Computed values

Q: What does ωB97M-V/SMD//B3LYP-D4 give for the Si-O acid-hydrolysis TS2 of the SiO2 cluster model Si(OH)F2-OSiH3 with H3O⁺ in water (4 further explicit waters, etchant at 1 mol/L, associative path; at this point: H transfer)?
A: The Wiberg bond index of the Si–O bond to the leaving group is 0.71, the IAO charge on the central Si atom is 1.98 e and the q_IAO(leaving O) is -1.02 e.